First-principles data

formula; space group; method; remark; excess enthalpy over a mechanical mixture of Ibam Ba2CdAs2 and Ibam Ba2CdP2 [meV/atom]
Ba2CdAsP; #46; PBEsol+D3(BJ); doubtful: it includes the strain energy of another functional's geometry; 1.777